r2SCAN+rVV10 gives N₂H₄ adsorbed on the clean m-HfO₂(001) surface (undissociated, 0.95 molecules/nm²) (remark: the surface is metastable, as it has a lower form) a shortest N_ads–Hf_surf bond distance of 2.34 Å, a shortest donor-H-to-acceptor distance in N-H···O hydrogen bonds from the adsorbate of 2.10 Å, a largest change in N-H bond length on adsorption of 0.010 Å and a largest change in d(N–N) from the free to the adsorbed molecule of -0.004 Å.